compound & case & functional & remark & solute-induced change in the work of separation per solute atom in the Rice-Wang model, lowest-energy site on either fracture surface (negative = embrittling) [eV] \\
\hline
Ta_Al at the Σ5 (310)[001] STGB of CsCl-type RuAl & one solute atom per 0.84 nm² & RPBE & not checked against measurements & -0.11 \\